Computed values

crystal & symmetry & case & method & remark & solution energy (without zero-point energy) [eV] & solution energy (with zero-point energy) [eV] \\
\hline
tetragonal copper dialuminide (CuAl$_{2}$) & I4/mcm, no. 140 & P at a vacancy trap on the Al sublattice, P next to 2 Cu and 4 Al, including the vacancy's formation, P taken from P2 gas, removed Al referred to the pure element & DFT (r2SCAN) & not checked against measurements & -0.40 & -0.38 \\